Calculated properties

ScRh₄CuGa₂ intermetallic in P4/mmm was studied in r2SCAN, where its bulk modulus B0 equals 197 GPa. Within r2SCAN, La₆Ru₂Ga intermetallic in C2/m is found to have a bulk modulus B0 of 37 GPa. CuZn2SeO6 in C2/c was studied in r2SCAN, where its bulk modulus B0 equals 158 GPa. Nd₂Tl intermetallic in P6₃/mmc was studied in r2SCAN, where its bulk modulus B0 equals 50 GPa. Within r2SCAN, TiNiPdZn intermetallic in I4̄m2 is found to have a bulk modulus B0 of 175 GPa. MgV₂O₄ (magnesium vanadium oxide) in Cm was studied in r2SCAN+U, where its bulk modulus B0 equals 180 GPa. Within r2SCAN, Sc2GaSi in Amm2 is found to have a bulk modulus B0 of 95 GPa. Li8N2Te in I41md was studied in r2SCAN, where its bulk modulus B0 equals 50 GPa. Within r2SCAN, Ca5CuZn4 in P4/mmm is found to have a bulk modulus B0 of 37 GPa. Sc₆Mn₂Sn intermetallic in Immm was studied in r2SCAN, where its bulk modulus B0 equals 62 GPa. Y₂Ga₃Si₂ (yttrium gallium silicide) in C2/m was studied in r2SCAN, where its bulk modulus B0 equals 82 GPa. CaTaN₂ (calcium tantalum nitride) in R3̄m was studied in r2SCAN, where its bulk modulus B0 equals 215 GPa. Y₅S₇ (yttrium sulfide) in C2/m was studied in r2SCAN, where its bulk modulus B0 equals 82 GPa. ZrTi₂H₄ (zirconium titanium hydride) in Fd3̄m was studied in r2SCAN, where its bulk modulus B0 equals 138 GPa. Within r2SCAN, ScCuAgIn intermetallic in F4̄3m is found to have a bulk modulus B0 of 101 GPa. Mn₃Ir₄Al intermetallic in Pmmm was studied in r2SCAN, where its bulk modulus B0 equals 235 GPa.